Computed values

Task: estimate the r2SCAN+rVV10 result for Na₂CdGe₂S₆ (Cc).
Answer: B0 29 GPa

Task: estimate the r2SCAN+rVV10 result for Cu₃TaTeS₃ (R3m).
Answer: B0 46 GPa

Q: What does DFT (r2SCAN) give for InRuO₄ (P2₁/c)?
A: The B0 is 200 GPa.

Q: What does r2SCAN+U give for Li₄Co₃Fe(PO₄)₄ (Pm)?
A: The B0 is 102 GPa.

Q: What does DFT (r2SCAN) give for Pd₈InGe₂ (Immm)?
A: The B0 is 162 GPa.

Task: estimate the DFT (r2SCAN) result for MnCo2Ga3 (P4/mmm).
Answer: B0 129 GPa

Task: estimate the r2SCAN+rVV10 result for La₅Te₇ (C2/m).
Answer: B0 48 GPa

Task: estimate the DFT-PBEsol result for Sm₃Co₆Sn₅ (Immm).
Answer: B0 109 GPa

Task: estimate the DFT (r2SCAN) result for AgZnInTe₃ (Cm).
Answer: B0 44 GPa

Task: estimate the r2SCAN+U result for LiCaP (Pnma).
Answer: B0 51 GPa

Q: What does DFT (r2SCAN) give for Rh3Se8 (R-3)?
A: The B0 is 87 GPa.

Task: estimate the DFT (r2SCAN) result for Ba₃Hg₄Pb₇ (C2/m).
Answer: B0 36 GPa